First-principles data

Task: estimate the DFT-r2SCAN result for the (11-20) surface of HfTiN2 (R-3m) (7.7 Å film).
Answer: surface energy γ 2.96 J/m²

Q: What does mBEEF give for HfNbCSn(11-20) surface (P6_3mc) (8.1 Å thin film) (remark: doubtful: it includes the strain energy of another functional's geometry)?
A: The surface energy γ is 1.88 J/m².

Q: What does DFT-PBEsol give for the (11-20) surface of SrAu3 (R-3m) (11.7 Å film)?
A: The surface energy γ is 0.87 J/m².

Task: estimate the DFT-r2SCAN result for Ga3CuSc2(11-20) surface (P3m1) (6.3 Å thin film).
Answer: surface energy γ 1.56 J/m²

Q: What does DFT-r2SCAN give for Pt5Co(10-10) surface (P-62m) (16.4 Å thin film)?
A: The surface energy γ is 1.97 J/m².

Task: estimate the DFT-HSE06 result for SnNbTiHf(1 1 0) surface (P4mm) (4.9 Å thin film) (remark: doubtful: it includes the strain energy of another functional's geometry).
Answer: surface energy γ 1.64 J/m²

Task: estimate the DFT-PBEsol result for CoIrTiGe(1 0 0) surface (I-4m2) (5.8 Å thin film).
Answer: surface energy γ 2.45 J/m²

Task: estimate the MACE-MPA-0 (machine-learned potential) result for Zn2BeTe3(11-20) surface (P3m1) (6.3 Å thin film).
Answer: surface energy γ 0.22 J/m²

Q: What does DFT-PBEsol give for the (100) surface of U2W (I4/mmm) (8.5 Å film)?
A: The surface energy γ is 2.51 J/m².

Task: estimate the HSEsol result for YGe(1 0 0) surface (Pnma) (15.8 Å thin film) (remark: doubtful: it includes the strain energy of another functional's geometry).
Answer: surface energy γ 1.74 J/m²

Q: What does DFT-r2SCAN give for Ni8PtCo4(1 0 0) surface (C2/m) (7.8 Å thin film)?
A: The surface energy γ is 2.54 J/m².

Task: estimate the DFT-r2SCAN result for the (11-20) surface of V2IrC (R3m) (7.1 Å film).
Answer: surface energy γ 3.28 J/m²